{"compound": "initially bare m-HfO2(-111) after adsorption of 10.7 HCl/nm²", "system": "surface unit cell of 1.31 nm²", "method": "RPBE//r2SCAN+rVV10", "remark": "a rebuilt layer, which a real surface needn't reach", "shift of the vacuum level from the unmodified surface (against the potential deep in the slab) [eV]": 2.05}
{"compound": "initially bare bixbyite In2O3(111), after replacing 5.1 O per nm² by 2 Cl each", "system": "1.78 nm² cell", "method": "HSE06//r2SCAN+rVV10", "remark": "a rebuilt layer, which a real surface needn't reach", "shift of the vacuum level from the unmodified surface (against the potential deep in the slab) [eV]": 1.83}
{"compound": "Si(100)-(2×1), with one H on each dimer atom, after replacing 3.4 H per nm² by I", "system": "1.18 nm² cell", "method": "rev-vdW-DF2//r2SCAN+rVV10", "remark": "r2SCAN+rVV10 missed its lab check on level shifts", "shift of the vacuum level from the unmodified surface (against the potential deep in the slab) [eV]": 0.47}
{"compound": "originally bare (10-10) face of wurtzite-type ZnO after uptake of 6.0 HBr molecules per square nanometer", "system": "surface unit cell of 1.34 nm²", "method": "r2SCAN+rVV10", "remark": "a rebuilt layer, which a real surface needn't reach", "shift of the vacuum level from the unmodified surface (against the potential deep in the slab) [eV]": 1.51}
{"compound": "anatase TiO2(101), initially without adsorbates, modified by swapping 1.7 O per square nanometre for 2 Br apiece", "system": "surface unit cell of 1.16 nm²", "method": "RPBE//r2SCAN+rVV10", "shift of the vacuum level from the unmodified surface (against the potential deep in the slab) [eV]": 0.71}
{"compound": "slab of GaN(0001) passivated with OH on ¾ of its uppermost Ga atoms and H2O on the remaining ¼, after one-for-one replacement of OH by F to a coverage of 2.9 F/nm²", "system": "surface unit cell of 1.05 nm²", "method": "HSE06//r2SCAN+rVV10", "remark": "the polar slab has an unscreened field; the starting surface has a lower form", "shift of the vacuum level from the unmodified surface (against the potential deep in the slab) [eV]": 0.45}
{"compound": "originally pristine α-quartz SiO2(0001) siloxane surface that has adsorbed 2.8 HBr per square nanometer", "system": "surface unit cell of 1.44 nm²", "method": "r2SCAN+rVV10", "remark": "a rebuilt layer, which a real surface needn't reach", "shift of the vacuum level from the unmodified surface (against the potential deep in the slab) [eV]": -0.17}
{"compound": "initially bare AlN(10-10), after replacing 2.2 N per nm² by 3 Cl each", "system": "surface unit cell of 0.93 nm²", "method": "r2SCAN+rVV10", "shift of the vacuum level from the unmodified surface (against the potential deep in the slab) [eV]": 1.76}